[PBEsol at r2SCAN's lattice] monoclinic zirconia (P2₁/c, No. 14), Oᵢ–Oᵢ pair, C1-symmetric defect with net charge +2: mean distance from O to 2 O neighbours (for the defect's O with the shorter distance to its nearest O) = 1.506 Å, bond length O-O (the 2nd shortest at the defect) = 1.470 Å
[RPBE//rev-vdW-DF2] the reaction Ti(CH3)2Cp2* → Ti(CH2)(CH3)Cp2* + H* on Si-terminated C54-TiSi2(111): Ea,app (from the gas-phase reactant) = 1.18 eV
[hybrid DFT (HSE06)] InGaZnO₄ (IGZO) (P2/m, No. 10), Sn(Ga)–Va(Zn) pair, Ga and Zn ordered in rows, charge 0, spin 1/2, about C1 symmetry, nucleus: O with 1 Zn at 2.01 Å and 3 In at 2.14 to 2.18 Å, 2.72 Å from the atom with the most spin (remark: this charge is never the stable one; the sign means little, as η is near 1): electric quadrupole interaction constant eQV_zz/h of O-17 = 1.13 MHz, quadrupole asymmetry parameter = 0.92
[transition-state theory on optB88-vdW//r2SCAN+rVV10] a-SiO₂ with an OH site density of 4.1 sites/nm², SiH3(NSi2H6) adsorbed, surface cell area 1.45 nm² (remark: not checked against measurements; one patch of a glass that a learned potential made; the slab has a lower form): Arrhenius activation energy of molecular desorption at 250 °C = 0.83 eV, decadic logarithm of the molecular desorption rate constant in s⁻¹ at 150 °C = 7.4, decadic logarithm of the molecular desorption rate constant in s⁻¹ at 250 °C = 9.4, decadic logarithm of the molecular desorption rate constant in s⁻¹ at 350 °C = 10.6, decadic logarithm of the molecular desorption rate constant in s⁻¹ at 450 °C = 11.5
[HISS] missing silicon atom near the interface of pseudomorphic Si₀.₅Ge₀.₅ on Si(001), 2.1 Å from interface 1 on the Si₀.₅Ge₀.₅ side, at a site with 2 Ge and 2 Si nearest neighbours (remark: one site in one model; the same calculation in HSE06 missed its lab check): E(-1/-2) − EV, with EV of Si₀.₅Ge₀.₅ = 0.71 eV
[optB88-vdW//r2SCAN+rVV10] bare copper(111), reaction [C4H9S]* + Hf(NEtMe)4 → NEtMe* + [C4H9S]Hf(NEtMe)3* (Hf(NEtMe)4 = tetrakis(ethylmethylamido)hafnium) at a full inhibitor layer of butanethiol (bound by BuSH → C4H9S* + ½ H2; 6.1 per nm²), less one molecule per cell,, surface cell area 1.48 nm² (remark: not checked against measurements; a product has no bond to the surface, and might desorb; a surface atom is drawn up, over an unknown barrier; the separated products may be too high): ΔE_rxn (separated reactants → separated products) = 3.24 eV
[DFT (r2SCAN)] amorphous In-Ga oxide (In:Ga = 3:1), O atom (bonded to 2 In and 1 Ga; 3.59 Å from the defect) at interstitial H (charge -1; as H on metal; nearest metals In at 1.8 Å, In at 2.2 Å, In at 2.5 Å, In at 3.0 Å and In at 3.1 Å) (remark: such values missed their lab check; a learned potential made the glass; usually not the lowest form at this charge): ¹⁷O NMR quadrupolar coupling parameter C_Q = 5.75 MHz, η (EFG) = 0.44
[r2SCAN-D4//PBE0-D3(BJ)] gas-phase reaction Pt(acac)2 + H2 → PtH(acac) + Hacac, acac: acetylacetonato (remark: not checked against measurements): ΔH(298 K) of reaction = 176.4 kJ mol⁻¹
[scalar-relativistic Hartree-Fock] isolated neutral K–Te diatomic system, vs. Ecm, classical scattering on the repulsive part of V(r), lowest state found (remark: not checked against measurements): transport cross-section σtr at E = 100 eV = 5.04 Å², transport cross-section σtr at E = 300 eV = 2.93 Å², transport cross-section σtr at E = 1000 eV = 1.45 Å², transport cross-section σtr at E = 3000 eV = 0.709 Å²
[ωB97M-V//ωB97X-D3(BJ)] gaseous Mo(PF3)3, name: tris(trifluorophosphine)molybdenum (remark: not checked against measurements): vertical ionization potential = 8.72 eV, adiabatic ionization energy (AIE) = 7.95 eV, vertical EA = 1.41 eV, AEA = 1.69 eV, first VDE of the corresponding monoanion = 2.03 eV
[HSE06 (relaxed in HSE06)] interstitial O in amorphous In-Ga-Zn oxide (In:Ga:Zn = 1:4:1), at a site where it rests at charge 0 as a peroxide ion, with O bonded to Ga at 1.89 Å, In at 2.11 Å, and O bonded to Ga at 1.94 Å, Zn at 2.10 Å (remark: a learned potential made the glass; not checked against measurements, and a related check on crystals missed; one site in one model): (0/1−) defect level below the bottom of the conduction band = 1.22 eV, (1−/2−) defect level below the bottom of the conduction band = 1.46 eV, (0/2−) defect level above the top of the valence band = 1.67 eV, (0/1−) defect level above the top of the valence band = 1.80 eV, (1−/2−) defect level above the top of the valence band = 1.55 eV
[r2SCAN on r2SCAN+rVV10 geometries] 180° polarization domain wall on (112̄0) in wurtzite-structure Zn₀.₉₁₇Be₀.₀₈₃O, armchair inversion domain boundary, single random configuration of 240 sites (remark: not checked against measurements): wall energy = 198 mJ/m², mean ΔEDW,mig (flat wall, single step) = 135 mJ/m²
[B2GP-PLYP-D3(BJ)//ωB97X-D3(BJ)] the gas-phase dissociative electron attachment e⁻ + C2H3F → CHF + CH2⁻, parent molecule: fluoroethylene (remark: not checked against measurements): thermochemical reaction threshold ΔE(0 K) = 6.41 eV
[transition-state theory on ωB97M-V//PBE0-D3(BJ)] gas-phase reaction B(nPr)Cl2 → BHCl2 + propene (remark: not checked against measurements): log10 of the high-pressure-limit unimolecular rate constant k∞ in s⁻¹ at 200 °C = -4.7, log10 of the high-pressure-limit unimolecular rate constant k∞ in s⁻¹ at 300 °C = -1.6, log10 of the high-pressure-limit unimolecular rate constant k∞ in s⁻¹ at 400 °C = 0.6
[DFT (r2SCAN)] HfO₂:Si (Pca2₁, Si on 6.25% of cation sites), in-plane lattice fixed to the polar phase's (111) plane at 0% biaxial strain, most stable orientation of this phase, one Hf₃₀Si₂O₆₄ special quasirandom structure (remark: not checked against measurements): pseudocubic lattice parameter, shortest axis = 4.991 Å, intermediate pseudo-cubic cell parameter = 5.025 Å, longest edge of the pseudocubic cell = 5.309 Å
[PBEsol on r2SCAN geometries] VN (vanadium nitride) (P6̄m2, No. 187), vacancy-mediated migration of Cu, substituting for V, as a complex with a vacant V site (remark: not checked against measurements; a structure wasn't relaxed in its final electronic state; activation energies built on it missed their lab check): barrier to migration parallel to the (001) plane = 2.39 eV, upper-bound activation energy for migration in three dimensions = 3.17 eV, energy of the highest solute–vacancy exchange transition state above the lowest-energy solute–vacancy pair = 1.37 eV
[DFT (PBEsol)] lone iridium adatom at a B step on Ir(111) whose edge has tantalum in every second site (remark: the added element's arrangement is assumed): energy change for attachment to the step from the lower terrace, relative to the terrace site = -1.377 eV
[DFT (PBEsol)] bcc Mo(110)/O (7.8 at./nm²)/fcc Cu(111) stack, written bottom/top, 11:14 surface unit cells matched, mismatch strain up to 1.7%, each crystal twisted by 4° from the previous one (close-packed rows) (remark: the same calculation in r2SCAN missed its lab check; an idealized interface): separation energy per unit area at the weakest plane = 1.91 J/m²
[harmonic transition-state theory on r2SCAN+rVV10//rev-vdW-DF2] OSiO(ads) → SiO(ads) + O(ads) on Si-terminated RhSi(011) (MnP type, axes b < a < c) (remark: the same calculation in rev-vdW-DF2 missed its lab check on barriers): log10 of the forward rate coefficient in s⁻¹ at 200 °C = -3.1, log10 of the forward rate coefficient in s⁻¹ at 300 °C = -0.2, log10 of the forward rate coefficient in s⁻¹ at 400 °C = 1.8, log₁₀(k_−1/s⁻¹), reverse step, per site with θ = 1 for each reacting adsorbate, T = 300 °C = 11.9
[RPBE//rev-vdW-DF2] SiCl₃* → SiCl₂* + Cl* on the Si-terminated (101̄1) surface of hexagonal MoSi₂ (remark: the saddle is mainly another motion than the bond's breaking): barrier height from the adsorbed reactant to the transition state = 0.38 eV
[r2SCAN+rVV10] a-Si₃N₄ with 4.3 NH₂/nm² and 4.3 NH/nm², etch step (*N)3Si(NH2) + HF(g) + H2O(g) → (*N)3SiF + H2O(g) + NH3(g) (HF replacing NH2, with H2O as the proton's relay), reacting Si initially has N nearest neighbors at 1.72, 1.75, 1.77 and 1.77 Å and loses its bond to the one at 1.72 Å, 1.16 nm² cell (remark: its edge-sharing tetrahedra may be unusually reactive; one patch of a glass that a learned potential made; one site of one small amorphous model; the surface is metastable, as it has a lower form): top of the slab's occupied states relative to vacuum at the end of the step, with any evolved gas removed = -4.72 eV, E_LUMO of the reacted slab (E_vac = 0, any gas product removed) = -0.86 eV, Δμ⊥ per cell (outward positive, post-step minus pre-step surface, any gas product gone) = -0.14 e Å
[r2SCAN+rVV10] Si(100)(2×1)-Cl, one Cl atop each dimer atom, etch step (*Si)2SiCl2 + HCl(g) → (*Si)SiCl3 + *SiH (HCl breaking the Si-Si back bond; once the site has reacted with 1 Cl2), 1.18 nm² supercell (remark: includes the strain of a crowded layer): d(Si–Cl) of the new bond in the product = 2.04 Å, d(Si–H) of the new bond in the product = 1.48 Å
[HISS] wurtzite AlN (P63mc), Be on Al's site next to a vacancy of Al, net spin 2 μB at charge +2 and 1 μB at charge +1 (remark: the same atoms are lower as another defect; such values missed their lab check): PL band width W(0 K) for electron capture by the +2 state = 0.59 eV
[optB88-vdW//r2SCAN+rVV10] bare TiN(100), reaction [C4H10O3Si]H* + MoO2Cl2 → [C4H10O3Si]MoOCl2(OH)* at a full inhibitor layer of butyltrihydroxysilane (bound by Si(nBu)(OH)3 → SiC4H11O3* + ½ H2; 5.6 per nm²), less one molecule per cell,, 1.78 nm² cell (remark: not checked against measurements; the top may be a constrained point on the way into the layer): saddle-point energy relative to the isolated reactants = -0.42 eV
[HSE06 on r2SCAN geometries] extra Ca atom in amorphous sp²-bonded BN, mean of per-cell minimum-energy sites (remark: not checked against measurements; the glass is a bond-switching model; the guest binds to a flaw of the glass in some cells; this method may prefer other sites; a charge between them is left out, as it didn't stay on the guest): (2+/0) defect level above the top of the valence band = 1.47 eV
[DFT (r2SCAN)] SiC (silicon carbide) (F4̄3m, No. 216), O on Si's site at the antiphase boundary on (110), after a lateral shift from the ideal structure, charge state 0: nearest-neighbour distance of O at the site closest to the fault plane = 1.511 Å, shortest bond length of O in the bulk-like region away from the fault = 1.554 Å, V_rel (far from the fault) = 1.2 Å³
[DFT (r2SCAN)] amorphous InZnO_x (In/Zn = 1/5), Zn atom (bonded to 4 O at 1.93 to 2.00 Å) (the higher in coupling of 2 such), no defects, quench #2 (remark: such values missed their lab check; a learned potential made the glass): C_Q(⁶⁷Zn) = 15.0 MHz, η (EFG) = 0.23
[ωB97M-V//ωB97X-D3(BJ)] gaseous Zr(iPr)(OMe)3, name: isopropyltrimethoxozirconium (remark: not checked against measurements; the ion is at best metastable): AEA = -0.44 eV, first VDE of the corresponding monoanion = 0.65 eV
[ωB97M-V//ωB97X-D3(BJ)] the gas-phase dissociative ionization e⁻ + BH(NEtMe) → BH⁺ + NEtMe + 2 e⁻ (remark: not checked against measurements): thermochemical reaction threshold ΔE(0 K) = 14.27 eV
[DFT (r2SCAN)] Au (gold) (Fm3̄m, No. 225), free-standing 0.44 nm thick (110) film, 3 monolayers (remark: not checked against measurements): E − E_bulk per atom at 0 K = 0.571 eV/atom, excess energy normalized by the nominal surface area at 0 K = 1.14 J/m²
[HSE06//r2SCAN+rVV10] HCl/SnO₂(110) (rutile, 0.8 molecules nm⁻² adsorbed on the clean surface), 1.29 nm² supercell (remark: sensitive to the slab's thickness): energy of the highest occupied electronic state in the slab's upper half, with the vacuum level at zero = -8.65 eV, conduction band minimum of the slab's upper half relative to vacuum = -6.19 eV
[ωB97X-D3(BJ)] precursor complex in the gas-phase ligand metathesis of Ti(CH₃)Cl₃ with BH₃ giving TiH(CH₃)Cl₂ and BH₂Cl, in the singlet electronic state: distance between the Ti and Cl atoms whose bond is broken in the reaction = 2.16 Å, MBO(Ti–Cl) for the bond broken during the reaction = 1.27, distance between the B and H atoms whose bond is broken in the reaction = 1.27 Å, MBO(B–H) for the bond broken during the reaction = 0.63, Ti-H bond distance (bond that forms during the reaction) = 1.89 Å, Ti-H MBO (bond formed on reaction) = 0.33